InGaZnO4 in the amorphous state, Zn atom (neighbours O at 1.97, 1.99, 2.06 and 2.19 Å; H at 1.68 Å; nearest metal Zn at 2.75 Å; 1.68 Å from the defect) at interstitial H (charge -1; as H on metal; nearest metals Zn at 1.7 Å, Zn at 1.8 Å, In at 2.2 Å, Zn at 2.5 Å and In at 3.2 Å)
functional: HSE06 ΔSCF on r2SCAN geometries
remark: not checked against measurements; a learned potential made the glass; usually not the lowest form at this charge; without the cell's charged background, about 0.2 eV higher per unit of positive charge
XPS chemical shift ΔEb of the Zn 2p level relative to its mean in the defect-free film: 0.12 eV